DFT results

Task: estimate the PBE0 result for a complex of a Cu interstitial defect and O-site S (Cu_i–S_O) in m-HfO2 (remark: S_O–Cu_i(+7) may not be converged; the host may rearrange around S_O–Cu_i(+7); a level of S_O–Cu_i may be missing).
Answer: E_b (energy cost of separating the pair) for S_O[+4] + Cu_i[+3] → (S_O-Cu_i)[+7] -1.33 eV

Q: What does r²SCAN give for a complex of substitutional Mg and substitutional B (Mg_C–B_C) in diamond (C)?
A: The E_b (energy cost of separating the pair) for B_C[−1] + Mg_C[+1] → (B_C-Mg_C)[0] is 1.47 eV, the E_b (energy cost of separating the pair) for B_C[−1] + Mg_C[0] → (B_C-Mg_C)[−1] is 0.66 eV and the E_b (energy cost of separating the pair) for B_C[−1] + Mg_C[−1] → (B_C-Mg_C)[−2] is -1.15 eV.

Q: What does r²SCAN give for a complex of N-site O and Ga-site Al (O_N–Al_Ga) in wurtzite GaN?
A: The E_b (energy cost of separating the pair) for Al_Ga[0] + O_N[+1] → (Al_Ga-O_N)[+1] is 0.07 eV.

Q: What does r²SCAN give for a complex of Zr-site Si and O-site C (Si_Zr–C_O) in monoclinic ZrO2 (P2_1/c) (remark: the host may rearrange around C_O(+4))?
A: The E_b (energy cost of separating the pair) for C_O[+4] + Si_Zr[0] → (C_O-Si_Zr)[+4] is 2.84 eV.

Task: estimate the HSE06 result for a complex of Al-site Ti and Al-site Ca (Ti_Al–Ca_Al) in α-Al2O3.
Answer: E_b (energy cost of separating the pair) for Ca_Al[+1] + Ti_Al[+1] → (Ca_Al-Ti_Al)[+2] 0.04 eV, E_b (energy cost of separating the pair) for Ca_Al[0] + Ti_Al[+1] → (Ca_Al-Ti_Al)[+1] 0.36 eV, E_b (energy cost of separating the pair) for Ca_Al[−1] + Ti_Al[+1] → (Ca_Al-Ti_Al)[0] 0.68 eV, E_b (energy cost of separating the pair) for Ca_Al[−1] + Ti_Al[0] → (Ca_Al-Ti_Al)[−1] 0.13 eV and E_b (energy cost of separating the pair) for Ca_Al[−1] + Ti_Al[−1] → (Ca_Al-Ti_Al)[−2] -0.35 eV

Q: What does PBE0 give for Cl on O's site next to Ti on Ga's site in β-Ga2O3 (C2/m)?
A: The E_b (energy cost of separating the pair) for Cl_O[+1] + Ti_Ga[+1] → (Cl_O-Ti_Ga)[+2] is -0.67 eV and the E_b (energy cost of separating the pair) for Cl_O[+1] + Ti_Ga[0] → (Cl_O-Ti_Ga)[+1] is -0.04 eV.

Task: estimate the PBE0 result for a complex of N-site C and Si-site B (C_N–B_Si) in orthorhombic Si2N2O (Cmc2_1) (remark: B_Si–C_N can rearrange into a lower defect).
Answer: E_b (energy cost of separating the pair) for B_Si[0] + C_N[0] → (B_Si-C_N)[0] 0.70 eV, E_b (energy cost of separating the pair) for B_Si[−1] + C_N[0] → (B_Si-C_N)[−1] 0.32 eV and E_b (energy cost of separating the pair) for B_Si[−1] + C_N[−1] → (B_Si-C_N)[−2] -1.10 eV

Task: estimate the PBE0 result for a complex of a vacant O site and Zn-site Al (Va_O–Al_Zn) in monoclinic InGaZnO4 (P2/m) (ordered mixed crystal).
Answer: E_b (energy cost of separating the pair) for Al_Zn[+1] + Va_O[+2] → (Al_Zn-Va_O)[+3] -0.85 eV and E_b (energy cost of separating the pair) for Al_Zn[+1] + Va_O[0] → (Al_Zn-Va_O)[+1] -0.42 eV

Q: What does r²SCAN give for vanadium (V, which isn't a vacancy) on Si's site next to interstitial F in 4H-SiC (P63mc)?
A: The E_b (energy cost of separating the pair) for V_Si[+1] + F_i[+1] → (V_Si-F_i)[+2] is 0.91 eV, the E_b (energy cost of separating the pair) for V_Si[0] + F_i[+1] → (V_Si-F_i)[+1] is 1.32 eV, the E_b (energy cost of separating the pair) for V_Si[+1] + F_i[−1] → (V_Si-F_i)[0] is 1.02 eV, the E_b (energy cost of separating the pair) for V_Si[0] + F_i[−1] → (V_Si-F_i)[−1] is 0.73 eV and the E_b (energy cost of separating the pair) for V_Si[−1] + F_i[−1] → (V_Si-F_i)[−2] is 0.36 eV.

Task: estimate the HSE06 result for a complex of a Li interstitial defect and Si-site Hf (Li_i–Hf_Si) in α-quartz SiO2.
Answer: E_b (energy cost of separating the pair) for Hf_Si[0] + Li_i[+1] → (Hf_Si-Li_i)[+1] 0.10 eV

Q: What does HSE06 give for Bi on Si's site next to Bi on Si's site in diamond cubic Si (Fd-3m)?
A: The E_b (energy cost of separating the pair) for E_F at the VBM is -0.45 eV, the E_b (energy cost of separating the pair) for E_F at midgap is -0.45 eV, the E_b (energy cost of separating the pair) for E_F at the CBM is 0.14 eV and the E_b (energy cost of separating the pair) for neutral pair from neutral constituents is 0.14 eV.

Task: estimate the HSE06 result for a complex of a native O interstitial and a native O interstitial (O_i–O_i) in monoclinic ordered Hf0.5Zr0.5O2 (Pc) (ordered mixed crystal).
Answer: E_b (energy cost of separating the pair) for neutral pair from neutral constituents 0.15 eV

Task: estimate the PBE0 result for a calcium divacancy (Va_Ca–Va_Ca) in fluorite CaF2 (remark: v_Ca–v_Ca(-3) may not be converged).
Answer: E_b (energy cost of separating the pair) for Va_Ca[−2] + Va_Ca[−1] → (Va_Ca-Va_Ca)[−3] -0.42 eV

Q: What does HSE06 give for a complex of As-site Te and Ga-site B (Te_As–B_Ga) in cubic GaAs?
A: The E_b (energy cost of separating the pair) for B_Ga[0] + Te_As[+1] → (B_Ga-Te_As)[+1] is 0.01 eV.

Q: What does HSE06 give for a complex of a vacant In site and In-site Be (Va_In–Be_In) in zinc-blende InP (F-43m) (remark: Be_In–v_In can rearrange into a lower defect; v_In can rearrange into a lower defect)?
A: The E_b (energy cost of separating the pair) for Be_In[−1] + Va_In[−2] → (Be_In-Va_In)[−3] is -0.31 eV.

Q: What does HSE06 give for a complex of Si-site P and Si-site B (P_Si–B_Si) in beta-Si3N4 (P6_3/m)?
A: The E_b (energy cost of separating the pair) for E_F at the VBM is 0.21 eV, the E_b (energy cost of separating the pair) for E_F at midgap is 0.71 eV and the E_b (energy cost of separating the pair) for neutral pair from neutral constituents is 4.63 eV.

Task: estimate the PBE0 result for B on Mg's site next to Li on Mg's site in MgO (Fm-3m).
Answer: E_b (energy cost of separating the pair) for B_Mg[+1] + Li_Mg[0] → (B_Mg-Li_Mg)[+1] 0.90 eV, E_b (energy cost of separating the pair) for B_Mg[+1] + Li_Mg[−1] → (B_Mg-Li_Mg)[0] 1.01 eV and E_b (energy cost of separating the pair) for B_Mg[0] + Li_Mg[−1] → (B_Mg-Li_Mg)[−1] 0.33 eV

Q: What does HSE06 give for a complex of a vacant La site and O-site N (Va_La–N_O) in A-La2O3 (remark: the host may rearrange around N_O–v_La(0))?
A: The E_b (energy cost of separating the pair) for E_F at midgap is -0.13 eV.

Q: What does PBE0 give for a complex of In-site Zn and O-site N (Zn_In–N_O) in bixbyite In2O3 (Ia-3)?
A: The E_b (energy cost of separating the pair) for N_O[+4] + Zn_In[0] → (N_O-Zn_In)[+4] is 2.73 eV, the E_b (energy cost of separating the pair) for N_O[+4] + Zn_In[−1] → (N_O-Zn_In)[+3] is 2.64 eV, the E_b (energy cost of separating the pair) for N_O[+3] + Zn_In[−1] → (N_O-Zn_In)[+2] is 2.50 eV, the E_b (energy cost of separating the pair) for N_O[+2] + Zn_In[−1] → (N_O-Zn_In)[+1] is 1.76 eV and the E_b (energy cost of separating the pair) for N_O[0] + Zn_In[−1] → (N_O-Zn_In)[−1] is 0.29 eV.